Simulation summary

compound  space group  case  functional  remark  result
GaAlSb2  P-4m2  Sn on Al's site, an ordered alloy  DD-RSH-CAM + a hydrogenic model with r2SCAN's band mass  spin-orbit coupling matters here, and is left out; not converged with the cell's size; this method missed its lab check  (+/0) thermodynamic transition level above the valence band edge 1.15 eV; (+/0) thermodynamic transition level below the conduction band edge 0.01 eV
beta-Si3N4  P63/m  Al on Si's site next to Si on N's site, on the N site with 3 Si neighbours at a mean 1.74 Å, net spin 0 μB at charge 0 and 1 μB at charge -1, in a metastable form at charge 0  DFT (r2SCAN)  one charge is never the lowest (negative U); the pair isn't bound at some charges; such energies were too low in their lab check  E_em for electron capture at q = 0 (vertical, if radiative) 1.34 eV; Franck-Condon photoionization energy for electron release from charge -1 3.73 eV; vertical emission energy for radiative hole capture at charge state -1 1.26 eV; vertical photoionization energy for hole emission from charge state 0 3.64 eV